Zr₄AsTe₅ (space group P3m1) | r²SCAN+rVV10 (remark: the magnetic order is undecided) | net spin moment: 0.00 μB per atom
Nb₄SnC₂ (space group Cmcm) | r²SCAN | net spin moment: 0.00 μB per atom
LiSbO₃ (lithium metaantimonate) (space group R-3) | optB86b-vdW | net spin moment: 0.00 μB per atom
Ca₃CdO₄ (space group Cmmm) | r²SCANh | net spin moment: 0.00 μB per atom
Mg4CoNi2C5 (space group P-1) | r²SCAN+rVV10 | net spin moment: 0.00 μB per atom
Pd₂Ga (space group Pnma) | r²SCAN | net spin moment: 0.00 μB per atom
NiPt3O6 (space group Cmmm) | r²SCAN+U | net spin moment: 0.00 μB per atom
Rb₂Cd₃SnP₄ (space group Cm) | HSEsol | net spin moment: 0.00 μB per atom
tetragonal zircon bismuth orthovanadate (space group I4₁/amd) | HSE | net spin moment: 0.00 μB per atom
LaAuAl (space group Pnma) | r²SCAN | net spin moment: 0.00 μB per atom
scheelite zirconium orthogermanate | r²SCAN | net spin moment: 0.00 μB per atom
ZnCrO₄ (zinc chromate(VI)) (space group Cmcm) | r²SCAN | net spin moment: 0.00 μB per atom
ordered TlSe₀.₅S₀.₅ (space group Fmmm) | HSE06+D3 | net spin moment: 0.00 μB per atom
Sc₄RhIn (space group F-43m) | GGA-PBEsol | net spin moment: 0.00 μB per atom
CeNiGa (space group P-62m) | r²SCAN | net spin moment: 0.00 μB per atom
ZrZnAl₂ (space group P4/mmm) | r²SCAN | net spin moment: 0.00 μB per atom
ScZr₂Ni (space group Cmcm) | r²SCAN | net spin moment: 0.00 μB per atom
La2Dy3Pt4 (space group P21/c) | r²SCAN (remark: 4f moments left out) | net spin moment: 0.00 μB per atom
Mg₂In₂Se₄S (space group P-3m1) | HSEsol | net spin moment: 0.00 μB per atom
WPd₁₂ (space group Im-3) | r²SCAN | net spin moment: 0.00 μB per atom
In₂AlP₃ (space group Imm2) | r²SCAN | net spin moment: 0.00 μB per atom
Sr3Nb2O7 (space group I4/mmm) | r²SCAN | net spin moment: 0.00 μB per atom
chalcopyrite silver gallium ditelluride | HSEsol | net spin moment: 0.00 μB per atom
ZrMn₄Al₈ (space group I4/mmm) | r²SCAN | net spin moment: 0.74 μB per atom
La₁₂Co₅Ru (space group C2/m) | r²SCAN+rVV10 | net spin moment: 0.00 μB per atom
Sr₅CrN₅ (space group C2/m) | r²SCAN+rVV10 | net spin moment: 0.00 μB per atom
Mo₂CrIr₅ (space group Amm2) | r²SCAN | net spin moment: 0.00 μB per atom
KSr₆ (space group R-3) | r²SCAN (remark: the magnetic order is undecided) | net spin moment: 0.05 μB per atom
CaCuAl4 (space group Cmcm) | r²SCAN+rVV10 | net spin moment: 0.00 μB per atom
Ca2CuAl2 (space group Immm) | r²SCAN | net spin moment: 0.00 μB per atom
Gd₃InO₆ (space group R-3) | r²SCAN | net spin moment: 0.00 μB per atom
Ti₂Be₂Ga (space group Cmmm) | r²SCAN | net spin moment: 0.00 μB per atom